Task: estimate the PBEsol result for ordered Sn0.5GeSi1.5N4 (R-3m, no. 166).
Answer: static k value 14.2

Q: What does HSE06 give for Rb2VI3F (Immm, no. 71) (lattice parameters set to K2VI3F values)?
A: The mean nearest-neighbor separation is 2.854 Å and the Rb-site bond length averaged over the 7 nearest neighbours is 3.569 Å.

Q: What does r2SCAN give for ordered CaSe0.75Te0.25 (I4/mmm, no. 139)?
A: The average volume per atom is 27.8 Å^3/atom.

Task: estimate the PBEsol result for niobium cobalt silicide (NbCoSi) (F-43m, no. 216) (+4.5% uniaxial deformation along [111]) (remark: without LO-TO splitting).
Answer: top zone-centre optical mode 338 cm-1

Q: What does HSE03 give for the Cd-Zn-Al compound Cd3Zn2Al (Cmmm, no. 65)?
A: The average volume per atom is 19.8 Å^3/atom.

Q: What does evGW0@PBEsol give for gold indium selenide (AuInSe2) (C2, no. 5)?
A: The calculated minimum direct energy gap is 1.615 eV.

Q: What does HSE06 give for ordered Hf1.5Ti0.5Rh (P4/mmm, no. 123)?
A: The DOS near EF (about ±0.2 eV) is 0.691 states/eV per atom.

Q: What does PBEsol give for MgCuP (F-43m)?
A: The directional harmonic mean hole mass ⟨1/mh*⟩⁻¹ is 0.219 mₑ, the isotropic shear modulus μ (Hill approximation) is 41.01 GPa, the Hill-averaged Young's modulus is 106.4 GPa, the C11 is 142.0 GPa and the C12 is 60.27 GPa.

Q: What does LDA give for scandium zinc carbide (Sc3ZnC) (Pm-3m, no. 221)?
A: The min. optical phonon freq. at Γ (imag. as negative) is 113.8 cm-1.

Task: estimate the PBEsol result for YSc4AlN6 (Pmmm).
Answer: min. optical phonon freq. at Γ (imag. as negative) -141.9 cm-1

Task: estimate the r2SCAN result for strontium calcium indium carbide (Sr2CaInC) (P4/mmm, no. 123) (remark: without LO-TO splitting).
Answer: top zone-centre optical mode 299 cm-1

Task: estimate the PBEsol+D3(BJ) result for ordered Mg0.5Cd0.25Zn0.25O (R3m, no. 160).
Answer: electron effective mass m* 0.26 mₑ